Computed values

We ran r2SCAN on Na2CdGeF8 (Cmmm) and found that its Na-site Vzz is 0.53 ×10²¹ V/m², its quadrupole asymmetry parameter for sodium is 0.65, its Na quadrupolar coupling magnitude is 1.33 MHz, its frequency of the uppermost Na NQR line is 0.709 MHz, its Cd-site Vzz is -22.9 ×10²¹ V/m² and its quadrupole asymmetry parameter for cadmium is 0.59.

When Y3Ga2 (I4/mcm) is calculated with r2SCAN, the C11 is 125 GPa, the C12 is 27.3 GPa, the C13 is 34.0 GPa, the C33 is 139 GPa, the C44 is 41.4 GPa and the C66 is 38.0 GPa.

When Zr4Nb2C3As3 (C2/c) is calculated with r2SCAN, the plasma frequency is 3.06 eV, the square root of the mean-square Fermi velocity is 4.37 ×10⁵ m/s, the figure of merit ρ0λ is 23.5 ×10⁻¹⁶ Ω m², the smallest intraband plasma frequency is 2.36 eV, the maximum plasma energy ħω_p is 3.36 eV and the figure of merit ρλ along the optimal transport axis is 19.2 ×10⁻¹⁶ Ω m².

We ran r2SCAN+rVV10 shifted to the HSE06 gap on C26H36CoN2O14 (P-1) and found that its long-wavelength refractive index is 1.64, its electronic part of the relative permittivity (εel) is 2.70, its RI at 589 nm is 1.66, its birefringence in the long-wavelength limit is 0.287, its double refraction for 589 nm light is 0.309 and its Abbe value is 45.

We ran r2SCAN on La4ZnIn3 (P4/mmm) and found that its 5d-projected electron count per La site in the occupied bands is 2.3, its La 5d-band center vs. EF (occupied states) is -1.60 eV, its 4f-projected electron count per La site in the occupied bands is 0.1, its La 4f-band center vs. EF (occupied states) is -0.90 eV, its 3d-projected electron count per Zn site in the occupied bands is 9.9 and its Zn 3d-band center vs. EF (occupied states) is -7.10 eV.

When LaPd2Pt3 (P6/mmm) is calculated with r2SCAN, the C11 is 268 GPa, the C12 is 137 GPa, the C13 is 121 GPa, the C33 is 284 GPa and the C44 is 62.2 GPa.

When Sr2MgZn4Ge3 (P-4m2) is calculated with r2SCAN, the DOS(EF) is 0.21 per eV per atom.

When Ag3Au4Zn2 (C2/m) is calculated with r2SCAN, the real part ε1 of the complex permittivity for 633 nm light is -18 and the imaginary part of the relative permittivity at 633 nm is 4.8.